First-principles data

Within DFT-r2SCAN, Gd-doped wurtzite GaN with Gd on 16.7% of cation sites ((0001) film at +1% biaxial strain, one quasi-random Ga40Gd8N48 cell, uniform polarization reversal through the layered hexagonal structure) is found to have a Psp (half the switching charge along c) of 116.0 μC cm⁻².
Within LAK + Boltzmann transport with a constant mean free path, LaGeI [P-3m1] (r2SCAN structure) (remark: not checked against measurements; without dispersion, so weakly bound layers or chains may lie too far apart) is found to have a relative resistivity change in a transverse magnetic field (orbital effect, averaged over three axes, B times mean free path of 100 T nm) of 1.9 %, a relative resistivity change in a transverse magnetic field (orbital effect, averaged over three axes, B times mean free path of 1000 T nm) of 79 %, an orbital LMR at B × MFP = 100 T nm (mean of three axes) of 1.2 % and an orbital LMR at B × MFP = 1000 T nm (mean of three axes) of 8.3 %.
Cp adsorbed on Co/Si-terminated CoSi2(110) was studied in rev-vdW-DF2, where its net atoms-in-molecules (AIM) charge of the adsorbate equals -1.99 e, its ΔΦ (after minus before adsorption) at one adsorbate per 1.21 nm² equals -0.67 eV and its largest harmonic frequency of the adsorbed species equals 3050 1/cm.
Within rev-vdW-DF2, Si-doped stepped Mo(321) (one dopant atom on the Mo site 4.0 Å below the surface) is found to have a h_Si above the clean-surface top atomic plane of -4.05 Å, a displacement Δr of Si from its nominal lattice site of 0.05 Å, a nearest-neighbor Si–Mo distance of 2.70 Å, a Bader net atomic charge Q(Si) of -0.41 e and a maximum atomic displacement d_max in the host of 0.07 Å.
the reaction TiH(NH2)F* → Ti(NH2)F* + H* on N/Ti-terminated TiN(100) was studied in rev-vdW-DF2 (remark: this method puts whole depositions too far uphill), where its ΔrE for separately adsorbed species equals 0.82 eV.
Within ωB97M-V//ωB97X-D3(BJ), the gas-phase dissociative electron attachment e⁻ + ZnCl(OiPr) → Zn(OiPr)⁻ + Cl (remark: not checked against measurements) is found to have a thermochemical threshold at 0 K of 2.77 eV.
Within r2SCAN+rVV10, the reaction O-[C3H9Si]* + Hf(MeCp)2Me(OMe) → O-Hf(MeCp)2(OMe)* + [C3H9Si]Me (Hf(MeCp)2Me(OMe) = methoxo(methyl)bis(methylcyclopentadienyl)hafnium) at a full inhibitor layer of (dimethylamino)trimethylsilane (bound by SiMe3(NMe2) + H* → SiC3H9* + C2H7N; 2.5 per nm²) on amorphous HfO₂ with 6.7 OH/nm² (1.19 nm² cell) (remark: not checked against measurements; a higher saddle may lie on the way; a spectator ligand has slipped on or left its metal; an unconfirmed saddle; one patch of a glass that a learned potential made) is found to have an apparent activation energy relative to the separated reactants of 2.81 eV and a ΔE‡ (from the adsorbed state) of 3.63 eV.
gaseous Al(CH3CH(CH2)CH3)2(N(CH3)2) (10 Pa in 100 Pa of N2) was studied in unimolecular rate theory on ωB97M-V//PBE0-D3(BJ) (remark: this method missed its lab check on main-group rates), where its log₁₀ of the overall single-step unimolecular decomposition rate (s⁻¹) at 100 °C equals -6.1, its log₁₀ of the overall single-step unimolecular decomposition rate (s⁻¹) at 200 °C equals -2.0, its log₁₀ of the overall single-step unimolecular decomposition rate (s⁻¹) at 300 °C equals 0.7, its log₁₀ of the overall single-step unimolecular decomposition rate (s⁻¹) at 400 °C equals 2.6 and its thermal decomposition temperature, defined by k = 0.01 s⁻¹ for total one-step unimolecular decomposition equals 200 °C.
Within DFT-HSE06, a Bᵢ center in monoclinic ZrO₂ (with the pure elements as reservoirs) (remark: a lower state may be missing; not checked against measurements) is found to have a midgap formation energy of -1.02 eV, an energetically most favorable charge state, Fermi level halfway between VBM and CBM of 3 e, a formation energy (charge +3, Fermi level at VBM) of -8.92 eV, a formation energy (charge +1, Fermi level at VBM) of -0.88 eV and a formation energy (charge -1, Fermi level at VBM) of 8.72 eV.
An O atom (bonded to 3 In and 1 Zn; 3.98 Å from the defect) at interstitial H (charge -1; as H on metal; nearest metals In at 1.9 Å, In at 2.0 Å, Ga at 2.7 Å, Ga at 2.8 Å and Zn at 3.0 Å) in a-InGaZnO₄ obtained at a quenching rate of 3 K ps⁻¹ was studied in HSE06 on r2SCAN geometries (remark: such values missed their lab check; a learned potential made the glass; usually not the lowest form at this charge), where its ¹⁷O C_Q equals -2.76 MHz.
ZrO₂ in the polar orthorhombic Pca2_1 structure with La replacing 6.25% and Si replacing 3.12% of the cations, charge-balanced by vacancies on 1.56% of the O sites (stress-free, one quasi-random Zr29La2SiO63 cell, uniform polarization reversal through the tetragonal structure) was studied in DFT-PBEsol (remark: not checked against measurements; probably an upper bound), where its polarization switching barrier equals 29.7 meV per formula unit.
the reaction Ni(CH3CH(CH2)CH3)(tmeda)Cl* → Ni(CH3C(CH2)CH3)(tmeda)Cl* + H* on Al/Ni-terminated NiAl(110) (tmeda: tetramethylethylenediamine) was studied in optB88-vdW//rev-vdW-DF2 (remark: this method puts whole depositions too far uphill), where its ΔrE for separately adsorbed species equals 0.25 eV.
the gas-phase dissociation TeCl(NEtMe) → TeCl + NEtMe was studied in CCSD(T)//ωB97X-D3(BJ) (remark: not checked against measurements), where its BDE(0 K) equals 2.03 eV.
a regular Si-O bond near the interface of HfO2/SiO2 on Si0.75Ge0.25(001) strained to Si (0.5 Å into the amorphous SiO2 from interface 1, the upper (001) face of Si0.75Ge0.25 against SiO2, total charge 0, reaction: Si-O + H2 → Si-H + H-O) was studied in r2SCAN+rVV10 (remark: one path at one site in one model; may include a change elsewhere in the stack; the reactants have a lower arrangement; not checked against measurements), where its activation barrier in the forward direction equals 1.94 eV and its energy of the final state relative to the initial state equals 1.09 eV.
A Cl atom (in Cl2Hf; bonded to Hf; one of 2 alike) of the adsorbed product of the step N-H* + N-HfCl3* → (N)2HfCl2* + HCl (earlier: HfCl4 binds at N-H and loses Cl as HCl) on β-Si3N4(0001) with 6.0 NH2 and 6.0 NH per nm² (coverage 0.67 per nm²) was studied in r2SCAN ΔSCF on r2SCAN+rVV10 geometries (remark: not checked against measurements; the product may have lower forms), where its Cl 2p3/2 binding energy shift relative to Cl bonded to Hf in gas-phase HfCl₄ equals -3.96 eV, its ΔBE_initial(Cl 2p3/2) vs. Cl bonded to Hf in HfCl₄(g) equals -2.96 eV and its Cl 2p3/2 core-level shift minus its initial-state part, relative to Cl bonded to Hf in gas-phase HfCl₄ equals -1.00 eV.
H at the Σ11 (113)[1-10] symmetric tilt grain boundary in fcc Al (interstitial, 2.52 solute atoms per nm²) was studied in PBEsol + Landauer transport (remark: the same calculation in r2SCAN missed its lab check on pure metals' clean boundaries; may not be converged), where its ΔγGB (specific resistance change from the clean GB) equals 0.030 fΩ m², its specific resistance equals 0.319 fΩ m², its mean electron reflectance equals 32.6 % and its G/A (Landauer) equals 1.022 ×10¹⁵ S/m².